Calculated properties

CV2 (P-3m1) by r2SCAN => ρ(300 K) 22.6 μΩ·cm
rock-salt CsBr (Fm-3m, cubic) by PBE => G_VRH 5.14 GPa, E_VRH 13.25 GPa, elastic stiffness constant C11 23.49 GPa, elastic stiffness constant C12 3.89 GPa, elastic stiffness constant C44 3.24 GPa [observed: CsBr (Pm-3m): shear modulus = 8.8 GPa; CsBr (cubic, Pm-3m): Young's modulus = 23 GPa (293 K, polycrystalline average calculated from single-crystal elastic data)]